{"compound": "Y₂WO₆", "space_group": "P4₂/mnm", "method": "r2SCAN", "first moment of the normalized yttrium partial phonon density of states [1/cm]": 181, "first moment of the normalized tungsten partial phonon density of states [1/cm]": 188, "first moment of the normalized oxygen partial phonon density of states [1/cm]": 428}
{"compound": "SnCl₂·2H₂O", "space_group": "P2₁/c", "method": "r2SCAN+rVV10", "first moment of the normalized tin partial phonon density of states [1/cm]": 93, "first moment of the normalized oxygen partial phonon density of states [1/cm]": 410, "first moment of the normalized hydrogen partial phonon density of states [1/cm]": 1672, "first moment of the normalized chlorine partial phonon density of states [1/cm]": 144}
{"compound": "K₂MgZn₂Se₄", "space_group": "C2/m", "method": "r2SCAN+rVV10", "first moment of the normalized potassium partial phonon density of states [1/cm]": 111, "first moment of the normalized magnesium partial phonon density of states [1/cm]": 189, "first moment of the normalized zinc partial phonon density of states [1/cm]": 141, "first moment of the normalized selenium partial phonon density of states [1/cm]": 132}
{"compound": "ZnIn₂GeN₄", "space_group": "I4̄2m", "method": "r2SCAN", "first moment of the normalized zinc partial phonon density of states [1/cm]": 168, "first moment of the normalized indium partial phonon density of states [1/cm]": 165, "first moment of the normalized germanium partial phonon density of states [1/cm]": 268, "first moment of the normalized nitrogen partial phonon density of states [1/cm]": 547}
{"compound": "Na₅TaO₅", "space_group": "C2/c", "method": "r2SCAN", "first moment of the normalized sodium partial phonon density of states [1/cm]": 214, "first moment of the normalized tantalum partial phonon density of states [1/cm]": 182, "first moment of the normalized oxygen partial phonon density of states [1/cm]": 409}
{"compound": "HoCoGe", "space_group": "Pnma", "method": "r2SCAN", "first moment of the normalized holmium partial phonon density of states [1/cm]": 106, "first moment of the normalized cobalt partial phonon density of states [1/cm]": 164, "first moment of the normalized germanium partial phonon density of states [1/cm]": 176}
{"compound": "V₂Te₂O₇F₂", "space_group": "P1̄", "method": "r2SCAN+U+rVV10", "first moment of the normalized vanadium partial phonon density of states [1/cm]": 347, "first moment of the normalized tellurium partial phonon density of states [1/cm]": 183, "first moment of the normalized oxygen partial phonon density of states [1/cm]": 440, "first moment of the normalized fluorine partial phonon density of states [1/cm]": 308}
{"compound": "CaZn₂N₂", "space_group": "P3̄m1", "method": "r2SCAN", "first moment of the normalized calcium partial phonon density of states [1/cm]": 229, "first moment of the normalized zinc partial phonon density of states [1/cm]": 176, "first moment of the normalized nitrogen partial phonon density of states [1/cm]": 433}